Calculated properties

r²SCAN+rVV10 with HSE06 band edges gives a MoTeS/Bi2Te2S heterobilayer a conduction band offset of MoTeS with respect to Bi2Te2S of 0.208 eV. r²SCAN+rVV10 with HSE06 band edges predicts that CaI2 on ZrS2 has a conduction band offset of CaI2 with respect to ZrS2 of 2.60 eV.